ωB97X-V run on TS of the ligand exchange W(CH₃)₆(g) + BH₃(g) → WH(CH₃)₅(g) + BH₂CH₃(g), singlet pathway finished: W-C distance (breaking bond) = 2.16 Å, W-C Mayer bond order (breaking bond) = 0.99, B-H distance (breaking bond) = 1.20 Å, B-H Mayer bond order (breaking bond) = 0.89, W-H distance (forming bond) = 2.76 Å, W-H Mayer bond order (forming bond) = 0.09